DFT results

We ran PBEsol on Bi₄Ca₄O₈IBr₃ (space group #8) (remark: doubtful: the k-points may have missed a band edge, or a crossing of bands) and found that its electron effective mass m* is 0.64 m_0. When SrPbPBr (space group #160) is calculated with rev-vdW-DF2, the electron effective mass m* is 0.26 m_0. When carbon diselenide (CSe₂) (space group #60) (at 6 GPa) is calculated with r²SCAN+D3(BJ), the electron effective mass m* is 0.58 m_0. When elemental sulfur (S) (space group #20) is calculated with TASK, the electron effective mass m* is 0.61 m_0. When CuHgO (space group #11) is calculated with r2SCAN (remark: doubtful), the electron effective mass m* is 0.46 m_0. When vanadium(V) oxide arsenate (VAsO₅) (space group #129) (on the lattice of VPO5) is calculated with rev-vdW-DF2 (remark: doubtful: two programs disagree under rev-vdW-DF2), the electron effective mass m* is 1.76 m_0. We ran r2SCAN on Hg₂Cd₃S₄Te (space group #44) (remark: doubtful: the gap is so narrow that the bands may be inverted) and found that its electron effective mass m* is 0.06 m_0. When C₆H₉N₃S₂ (space group #4) is calculated with AK13, the electron effective mass m* is 3.21 m_0.